HISS+SOC gives Sc3SeTe2 [Immm, No. 71] a volume of 23.6 Å³ per atom. rVV10 predicts that TiSeTe [P-3m1, No. 164] has a density of states within about 0.2 eV of the Fermi level of 0.502 states/eV per atom. optPBE-vdW predicts that Ti3S3Se2Te [P3m1, No. 156] has a volume of 22.4 Å³ per atom. GAM predicts that Al2NiPt [Fm-3m, No. 225] has an energy of formation of -0.74 eV per atom. HSE predicts that ScLu2Li3Se6 [P-31m, No. 162] has a computed band gap of 2.25 eV. HSE predicts that β-cristobalite-type GeO2 [I-42d, No. 122] (+1.2% [001] uniaxial strain) has a mean transverse strain of -0.541 %. r²SCAN predicts that chalcopyrite ZnSiN2 (remark: without LO-TO splitting) has a top optical phonon of 894 cm⁻¹. MACE-MPA-0 (machine-learned potential) gives GaAl2Sb3 [R3, No. 146] a volume of 29.9 Å³ per atom.